First-principles data

Ga3AlSb4 (space group P-43m), at 8 GPa; r²SCAN (remark: without LO-TO splitting); ω_max(Γ) 366 cm^-1